Simulation summary

Q: What does r2SCAN give for Dy3Au3Sb4 [I-43d]?
A: The theoretical density is 10.79 g/cc and the energy above the convex hull of competing phases is -48 meV/atom.

Q: What does r2SCAN give for NaMgAs [P4/nmm]?
A: The theoretical density is 2.98 g/cc, the energy above the convex hull of competing phases is -97 meV/atom and the energy of cohesion is 2.68 eV/atom.

Q: What does r2SCAN give for AlTaO4 [Pbcn]?
A: The theoretical density is 7.52 g/cc, the energy above the convex hull of competing phases is -27 meV/atom and the energy of cohesion is 7.03 eV/atom.
When it is measured, the density is 7.47 g/cm³ (alumotantite).

Q: What does r2SCAN give for La31Y [Pm-3m]?
A: The theoretical density is 6.19 g/cc, the energy of cohesion is 3.92 eV/atom and the density of states at the Fermi level is 1.92 per eV per atom.

Task: estimate the r2SCAN result for TmCu4Al8 [I4/mmm].
Answer: theoretical density 5.52 g/cc, energy above the convex hull of competing phases -4 meV/atom and density of states at the Fermi level 0.25 per eV per atom

Q: What does r2SCAN+rVV10 give for HgSiF6 [R-3]?
A: The theoretical density is 5.93 g/cc, the energy above the convex hull of competing phases is -30 meV/atom and the energy of cohesion is 4.14 eV/atom.

Task: estimate the r2SCAN+U result for Fe2GeO4 [Pnma].
Answer: theoretical density 5.06 g/cc and energy above the convex hull of competing phases 34 meV/atom
When Fe2GeO4 (spinel, Fd-3m) is measured, the density is 5.51 g/cm³ (X-ray density, natural brunogeierite).

Task: estimate the r2SCAN result for Sc4S3 [Cmmm].
Answer: theoretical density 3.42 g/cc, energy above the convex hull of competing phases 10 meV/atom, energy of cohesion 5.36 eV/atom and density of states at the Fermi level 0.47 per eV per atom

Q: What does r2SCAN give for Ba3Ir2Ga [P4/mmm]?
A: The theoretical density is 6.98 g/cc, the energy above the convex hull of competing phases is 291 meV/atom, the energy of cohesion is 3.99 eV/atom and the density of states at the Fermi level is 0.49 per eV per atom.

Q: What does r2SCAN+U give for CaMo2O4 [Pnma]?
A: The theoretical density is 5.89 g/cc and the energy above the convex hull of competing phases is -45 meV/atom.

Q: What does PBEsol give for SrGdBi [I4/mmm]?
A: The theoretical density is 7.51 g/cc, the energy above the convex hull of competing phases is 14 meV/atom and the density of states at the Fermi level is 0.93 per eV per atom.

Q: What does r2SCAN+rVV10 give for Rb3Bi2I6Br3 [P-3m1]?
A: The theoretical density is 4.62 g/cc, the energy above the convex hull of competing phases is 34 meV/atom and the energy of cohesion is 2.59 eV/atom.